Calculated properties

| Compound | Space group | Case | expt. | Functional | T_C (energy-mapping method) [K] |
|---|---|---|---|---|---|
| KCrTe2 | R-3m, No. 166 | - | - | r2SCAN+rVV10 fit to orders, Monte Carlo | 151 |
| ZnCo4Fe6GeO16 | Cm, No. 8 | transition: Curie | - | r2SCAN+U fit to orders, Monte Carlo | 215 |
| TaV3O8 | C2, No. 5 | - | - | r2SCAN+U fit to orders, Monte Carlo | 143 |
| Cs3Fe3Os4O16 | P-43m, No. 215 | transition: Curie | - | r2SCAN+U fit to orders, Monte Carlo | 663 |
| Fe11Ti4O20 | C2/c, No. 15 | transition: Curie | - | r2SCAN+U fit to orders, Monte Carlo | 186 |
| MgCr3Te6 | P-31m, No. 162 | transition: Curie | - | r2SCAN fit to orders, Monte Carlo | 478 |
| GdBrCl | R3m, No. 160 | - | - | r2SCAN+rVV10 fit to orders, Monte Carlo | 334 |
| Cd3CoCr8S16 | P6_3mc, No. 186 | transition: Curie | - | r2SCAN fit to orders, Monte Carlo | 281 |
| cobalt fluoride (CoF2) | P-31m, No. 162 | transition: Curie | - | r2SCAN+U fit to orders, Monte Carlo | 66 |
| ordered KCrTe1.75Se0.25 | R3m, No. 160 | - | - | r2SCAN+rVV10 fit to orders, Monte Carlo | 190 |
| CrSCl | I41/a | - | - | r2SCAN+rVV10 fit to orders, Monte Carlo | 104 |
| bismuth manganite (BiMnO3) | C2/c, No. 15 | - | Curie temperature 102 K (monoclinic perovskite) | r2SCAN+U fit to orders, Monte Carlo | 271 |
| CrTeAt | I41md | - | - | r2SCAN+rVV10 fit to orders, Monte Carlo | 342 |